[DFT-HSE06] baddeleyite-type hafnia, titanium incorporated on the hafnium sublattice neighboring nitrogen incorporated on the oxygen sublattice: binding energy (positive if they attract) (N_O(+2) + Ti_Hf(0) → N_O–Ti_Hf(+2)) = 0.73 eV, binding energy (positive if they attract) (N_O(-1) + Ti_Hf(0) → N_O–Ti_Hf(-1)) = 0.17 eV, binding energy (positive if they attract) (N_O(-1) + Ti_Hf(-1) → N_O–Ti_Hf(-2)) = -0.35 eV, binding energy (positive if they attract) (N_O(-1) + Ti_Hf(-2) → N_O–Ti_Hf(-3)) = -0.64 eV
[r²SCAN+rVV10 with HSE06 band edges] germanium disulfide (space group P4_2/nmc), phosphorus incorporated on the sulfur sublattice: unpaired electrons (charge +1) = 0.00, unpaired electrons (charge 0) = 1, unpaired electrons (charge -1) = 0.00
[r²SCAN with HSE06 band edges] PrBO3 (space group Pnma), Be on B's site: emission width at 300 K (electron capture at charge 0) = 0.79 eV
[DFT-r2SCAN] CuAuSe4 (space group P21/m), (100) surface, ending in Cu over Se, from the bulk band edges: ionization potential = 4.58 eV
[r²SCAN on a learned potential's paths] HfTiN2 (space group P4/mmm), N migration by the vacancy mechanism, path: the easiest: migration barrier = 2.14 eV
[DFT-HSE06] As2Te3O11(010) (space group P-1), terminated by O (out of AsTeO) over O, O, AsTe (out of AsTeO) and O, from the bulk band edges: electron affinity = 3.45 eV
[DFT-HSE06] tetragonal rutile tin dioxide, tin vacancy (remark: v_Sn(0) can rearrange into a lower defect; the host may rearrange around v_Sn(0); v_Sn can rearrange into a lower defect; another spin is within 0.1 eV): net spin moment (charge 0) = 0 μB
[r²SCAN with HSE06 band edges] monoclinic dysprosia, oxygen vacancy, site 4i at 0.03 0 0.66 (remark: 4f levels left out): transition level above valence band (-1/-2) = 5.37 eV, transition level below conduction band (-1/-2) = 0.19 eV